free-standing Al2O3(010) (θ parent phase, C2/m, thickness of 10 cation layers), indexed on a 11.8 × 2.9 × 5.6 Å cell, with 6 H2O taken up on each face per 64 Å² cell by r2SCAN+rVV10 (remark: this method missed its lab check) -> surface energy (mean of both faces, relative to the crystal and free H2O at 0 K) -0.36 J/m², total-energy change on adsorption per H2O added to the pristine slab (negative if stabilizing) -1.668 eV
reaction Mo(CH2CHCH2)Cp(CO)2* + O* → Mo(CH2CHCH)Cp(CO)2* + OH* on Mo(110) precovered with 9.1 O per nm², 1.75 nm² cell by rev-vdW-DF2 (remark: the layer rearranges into a higher form than its reference, and a lower one may exist) -> length of the breaking C-H bond in the transition state 1.52 Å, transition-state H–O distance for the bond being formed 1.22 Å, magnitude of the TS imaginary frequency with the slab atoms held fixed 1534 cm⁻¹, net Bader charge on the adsorbate in the activated complex -3.05 e, ZPVE correction to the forward barrier height -0.11 eV
clean GaN(10-10), Xe atom (bonded to 2 F) of intact adsorbed XeF2, coverage 1.01 per nm² by HSE06 ΔSCF on r2SCAN+rVV10 geometries (remark: its lab check passed, but had no case like this; at best metastable, as a reacted form is lower; less sure, as electrons probably drifted into a level that the hole pulls down) -> binding energy Eb of the xenon 3d5/2 level with respect to the vacuum level of the surface without adsorbates (calibrated to one measured line) 676.20 eV
amorphous In-Ga-Zn oxide (In:Ga:Zn = 1:4:1), O atom (bonded to 2 In and 1 Ga; 2.92 Å from the defect) at an O vacancy holding one H (charge -1; as H on metal; the missing O was bonded to 3 Ga; nearest metals Ga at 1.5 Å, Ga at 2.1 Å, Ga at 2.4 Å, Ga at 3.7 Å and Ga at 3.8 Å) by r²SCAN (remark: such values missed their lab check; a learned potential made the glass; metals trap two of the electrons, and in HSE06 such forms are almost never as stable as charge +1) -> electric quadrupole coupling constant C_Q of the O-17 nucleus 5.38 MHz, η (EFG) 0.45